Computed values

At the DD-r2SCANH with spin-orbit coupling level, BaGaGeH (space group P3m1, #156) shows a computed Eg of 0.81 eV.